At the transition-state theory with Eckart tunneling on PBE0-D3(BJ)//ωB97X-D3(BJ) level, WO₂Cl₂ + PH₃ → WO₂(PH₂)Cl + HCl (gas-phase protonolysis) (remark: the same calculation in ωB97M-V missed its lab check on rates) shows a log₁₀[k∞(100 °C)/(cm³ molec⁻¹ s⁻¹)] of -27.6, a log₁₀[k∞(200 °C)/(cm³ molec⁻¹ s⁻¹)] of -24.6, a log₁₀[k∞(300 °C)/(cm³ molec⁻¹ s⁻¹)] of -22.5 and a log₁₀[k∞(400 °C)/(cm³ molec⁻¹ s⁻¹)] of -21.1.
According to LAK on r²SCAN geometries, a Zn atom (bonded to 4 O; to 5 O without the defect; 2.14 Å from the defect) at an O vacancy (charge 0; the missing O was bonded to 3 In and 1 Zn; nearest metals In at 1.8 Å, Zn at 2.1 Å, In at 2.3 Å, In at 2.3 Å and Ga at 3.3 Å) in amorphous In-Ga-Zn oxide (In:Ga:Zn = 2:1:1) (remark: such values missed their lab check; a learned potential made the glass) has a ⁶⁷Zn quadrupolar coupling constant C_Q of 43.0 MHz.
At the r²SCAN-D4//ωB97X-D3(BJ) level, the gas-phase protolysis Sc(Me-amd)Cp2 + CH3OH → Sc(CH3O)Cp2 + HMe-amd (HMe-amd: N,N'-dimethylacetamidine, Me-amd: N,N'-dimethylacetamidinate) (remark: the same calculation in ωB97M-V missed its lab check on activation energies; the saddle lies below the separated products) shows an enthalpy of the singlet transition state relative to the separated reactants at 298 K of -19.3 kJ/mol.
At the r2SCAN meta-GGA level, an O atom (bonded to 4 In; 3.60 Å from the defect) at interstitial H (charge +1; as a hydroxyl; nearest metals Zn at 2.4 Å, In at 2.6 Å, In at 2.7 Å, In at 3.0 Å and In at 3.1 Å) in amorphous InZnO_x (In/Zn = 5/1) (remark: such values missed their lab check; a learned potential made the glass) shows a ¹⁷O quadrupolar coupling constant C_Q of 1.92 MHz and an EFG asymmetry parameter η of 0.36.
According to HSE06 on r²SCAN geometries, an O atom (bonded to 3 Ga; to 4 Ga without the defect; 2.64 Å from the defect) at an O vacancy holding two H (charge +2; as one H on metal and a hydroxyl; the missing O was bonded to 3 Ga; nearest metals Ga at 1.6 Å, Ga at 2.6 Å, Ga at 3.0 Å, Ga at 3.3 Å and Ga at 3.3 Å) in amorphous GaZnO_x (Ga/Zn = 5/1) (remark: such values missed their lab check; a learned potential made the glass) has a ¹⁷O quadrupolar coupling constant C_Q of 3.91 MHz.
At the DD-PBE0 on HSE06 geometries level, the Sc_Ga–Mn_Ga pair in wurtzite GaN (charge +2, spin 1, about Cs symmetry, nucleus: Ga with 4 N at 1.92 to 2.04 Å, 3.21 Å from the atom with the most spin, mean of 2 alike) shows a CQ(⁶⁹Ga) of 29.0 MHz and a Voronoi spin population of the atom of 0.008 electrons.
According to r²SCAN on HSE06 geometries, the Ag_Si defect in zinc-blende SiGe (an ordered alloy, charge -2, spin 1/2, about C1 symmetry, nucleus: Si with 4 Ge at 2.39 to 2.41 Å, 2.39 Å from the atom with the most spin) (remark: the isotropic part lacks core polarization) has a Fermi-contact hyperfine coupling a for silicon-29 of -13.2 MHz and an A_dip(²⁹Si) (A∥ = A_iso + 2A_dip) of -2.89 MHz.
At the LAK on r²SCAN geometries level, an O atom (bonded to 1 In and 2 Ga; 1.53 Å from the defect) at an O vacancy with one H 4.4 Å away (charge +1; as H on metal; the missing O was bonded to 1 In and 2 Ga; the metals nearest to the vacant site are Ga at 2.1 Å, Ga at 2.5 Å, In at 2.7 Å, In at 3.1 Å and Ga at 3.2 Å) in amorphous InGaO_x (In/Ga = 2/1) (remark: such values missed their lab check; a learned potential made the glass; the sign means little, as η is near 1) shows a ¹⁷O quadrupolar coupling constant C_Q of -4.75 MHz.